Formula  Symmetry  System  Method  Remark  Result
titanium silicide TiSi  Pnma, No. 62  interstitial rhenium diffusion, axes b < c < a  RPBE on r2SCAN geometries  not checked against measurements  migration barrier (along [010]) 1.14 eV; migration barrier (in all three dimensions) 1.60 eV; solution energy at the highest saddle (against bulk Re) 5.88 eV; energy of the true interstitial above the lowest form, where it takes a host atom's site 0.20 eV; migration barrier as a true interstitial, never resting on a host atom's site 0.93 eV
Nb  -  vacancy-mediated palladium diffusion on the niobium sublattice, path: the lowest for long-range travel  r2SCAN  an unconfirmed saddle  migration barrier 1.13 eV
titanium carbide TiC  Fm3̄m, No. 225  calcium diffusing by the vacancy mechanism, on Ti's site, paired with a vacancy of Ti  r2SCAN  not checked against measurements; an upper bound; a lower path may be missing; activation energies built on it missed their lab check  migration barrier (in all three dimensions) 4.62 eV; top of the highest hop in which the guest moves (above the lowest guest-vacancy pair) 4.27 eV
tantalum nitride TaN  P6̄2m, No. 189  interstitial ruthenium diffusion  PBEsol on r2SCAN geometries  not checked against measurements  migration barrier (along [001]) 2.07 eV; migration barrier (in all three dimensions) 2.68 eV
gallium arsenide GaAs  -  interstitial helium diffusion, path: the lowest for long-range travel, charge 0  PBEsol  -  migration barrier 0.61 eV
intermetallic CuAl₂  I4/mcm, No. 140  cadmium diffusing by the vacancy mechanism, on Al's site, paired with a vacancy of Al  PBEsol on r2SCAN geometries  not checked against measurements; an upper bound; activation energies built on it missed their lab check  migration barrier (along [001]) 0.92 eV; upper bound on the migration barrier (within the (110) plane) 0.92 eV; upper bound on the migration barrier (in all three dimensions) 1.32 eV; top of the highest hop in which the guest moves (above the lowest guest-vacancy pair) 0.96 eV
Ta5N6  P63/mcm  Co migration by the interstitial mechanism  r2SCAN  not checked against measurements; the ideal crystal is unstable in this method; a lower path may be missing; may be a little too low, as the path may rely on the cell's periodic images  migration barrier (within the (001) plane) 3.55 eV; upper bound on the migration barrier (in all three dimensions) 6.90 eV; solution energy at the highest saddle (against bulk Co) 5.83 eV
interstitial B diffusion along the Σ3 (112)[11̄0] symmetric tilt boundary of CsCl-type NiAl  -  -  r2SCAN  not checked against measurements  migration barrier (along [1-10]) 1.50 eV; migration barrier (along [11-1]) 1.81 eV; migration barrier in the easiest direction minus the bulk's 1.25 eV; migration barrier in the easiest direction minus the bulk's, plus the segregation energy -0.58 eV